Computed values

| compound | case | theory | remark | solute contribution to the specific grain boundary resistance [fΩ m²] | ASR (area-specific resistance) [fΩ m²] | mean electron reflectivity [%] | Landauer–Büttiker conductance per unit area [×10¹⁵ S/m²] |
|---|---|---|---|---|---|---|---|
| O at the Σ11 (332)[1-10] symmetric tilt grain boundary in bcc Mo | interstitial, 4.3 solute atoms per nm² | LAK + Landauer transport | the same calculation in r2SCAN missed its lab check on pure metals' clean boundaries; may not be converged | 0.457 | 1.41 | 62.0 | 0.4388 |